| compound | symmetry | case | functional | calculated band gap [eV] |
|---|---|---|---|---|
| Hf$_{2}$Nb$_{2}$N$_{3}$ | I4/mmm, #139 | - | PBEsol+DMFT | 0.0 |
| Ga2CS | I-42d | - | DFT-HSE06 | 2.5 |
| CdBeSSe | Cm, #8 | - | DD-RSH-CAM | 2.9 |
| CaHfSb$_{2}$ | R3m, #160 | - | DFT-PBEsol | 0.0 |
| SiAsN | P2$_{1}$3, #198 | - | GW (G0W0 from r2SCAN) | 1.5 |
| Ba$_{2}$SiS$_{2}$Se$_{2}$ | P2$_{1}$/m, #11 | - | SCAN | 3.2 |
| Sc2Co3Ir3B4 | Cmmm | - | AM05 | 0.0 |
| BaPdAs$_{2}$ | Cmcm, #63 | lattice parameters set to BaPdSb$_{2}$ values | DFT-PBEsol | 0.0 |
| GaAl2P3 | I-4m2 | -1% biaxial strain in the (001) plane | DD-r2SCANH | 2.3 |
| SrAlGaB$_{2}$O$_{7}$ | R3, #146 | +1.5% (0001) biaxial strain | DFT-HSE06 | 6.0 |
| Al2PSb | P-4m2 | +2% biaxial strain in the (110) plane | B3LYP | 1.8 |
| CsRb2ReO4 | I-4 | - | DFT (LDA) | 1.9 |